DFT results

1. Ag5PO4Se (space group P4/nmm), Si substituting for P, 1 in 4: DFT-PBEsol substitutional energy 0.1 eV
2. A15 Ta3Sn, Cd_Ta, 1 in 24: PET-MAD-S 1.6 (machine-learned potential) substitutional energy 1.1 eV